Calculated properties

Compound & System & Theory & Remark & Result \\
\hline
hydroxylated (101) face of α-cristobalite SiO₂ with 4.9 OH nm⁻² present as single silanols & band of the Si-O stretch of OH bonded to Si (mixed with the bend of OH bonded to Si; motion of the slab's own bonds; 5 modes per cell) at the reacting site before the step O-SiMe3* + SiCl4 → O-SiCl3* + SiMe3Cl (earlier: SiMe3(NMe2) binds at O-H and loses NMe2 as HNMe2), 1.6 nm² cell & HSE06-D3(BJ) & such values missed their lab check in r2SCAN+rVV10 & harmonic band position averaged over modes with intensities as weights 924 cm^-1 \\
fluorinated (1̄11) surface of monoclinic HfO₂ with 18.3 fluorine atoms per square nanometer & recoil ejection of HfF from the surface, kick along the outward normal to the group HfF as a whole, which has 3 Hf-O and 4 Hf-F bonds to the surface and whose Hf lies 1.78 Å below the highest atom, 1.31 nm² cell at 0 K, one trajectory after a recoil of 13.84 eV, the departing fragment being the kicked atoms with any ligands that hung on them, less any that have broken away & r²SCAN molecular dynamics & - & Δz_frag at t = 139.85 fs 3.53 Å; Δz_frag at t = 166.85 fs 4.00 Å; Δz_frag at t = 196.85 fs 4.51 Å; Δz_frag at t = 229.85 fs 5.04 Å \\